Calculated properties

At the rev-vdW-DF2 level, an ordered monolayer of the alcohol C8H18O (R-OH → RO* + ½ H2, R = octyl) on bare Ta(110) substrate (5.21 molecules per nm², 2 per cell) (remark: this kind of calculation missed its lab check) shows a monolayer thickness (from the uncoated surface's top atom to the molecules', not counting H) of 10.7 Å.

At the rev-vdW-DF2 level, an ordered monolayer of the carboxylic acid C11H5F17O2 (R-COOH → RCOO* + H*, R = 1H,1H,2H,2H-perfluorodecyl, H* on a surface anion) on clean β-Ga2O3(010) (1.46 molecules per nm², 1 per cell) (remark: this kind of calculation missed its lab check) shows a monolayer thickness (from the uncoated surface's top atom to the molecules', not counting H) of 6.7 Å.

According to rev-vdW-DF2, an ordered monolayer of C6H6O (R-OH → RO* + H*, R = phenyl, H* on a surface anion) on bare MgO(100) (3.25 molecules per nm², 2 per cell) (remark: this kind of calculation missed its lab check; protons moved, so the layer isn't quite the equation's product) has a monolayer thickness (from the uncoated surface's top atom to the molecules', not counting H) of 4.4 Å.

According to rev-vdW-DF2, an ordered monolayer of the carboxylic acid C5H10O2 (R-COOH → RCOO* + ½ H2, R = butyl) on bare Ni(111) substrate (4.81 molecules per nm², 1 per cell) (remark: this kind of calculation missed its lab check) has a monolayer thickness (from the uncoated surface's top atom to the molecules', not counting H) of 7.1 Å.